compound; space group; method; incompressibility [GPa]
PbCd3Se2S2; C2, No. 5; SevenNet-0+D3(BJ) (machine-learned potential); 43